Computed values

Task: estimate the r2SCAN-D4//ωB97X-D3(BJ) result for the gas-phase silylation Ru(Me-amd)2(CO)2 + Si2H6 → Ru(Me-amd)(SiH3)(CO)2 + SiH3N(C(CH3)(NCH3))(CH3) (Me-amd: N,N'-dimethylacetamidinate) (remark: not checked against measurements).
Answer: Δ‡H at 298 K (singlet PES, referenced to separated reactants) 98.0 kJ mol⁻¹

Q: What does ωB97M-V//ωB97X-D3(BJ) give for the gas-phase reaction Ru(tmm)(CO)2 + HOSiH2OSiH2OH → RuH(OSiH2OSiH2OH)(tmm)(CO)2 (second reactant: a molecular model of a pair of neighbouring silanols; surface modeled: silica; tmm: trimethylenemethane) (remark: not checked against measurements; a proton relay through the neighboring OH wasn't searched, and can be far lower)?
A: The enthalpy barrier at 298 K with respect to the free reactants on the triplet potential energy surface is 238.3 kJ mol⁻¹.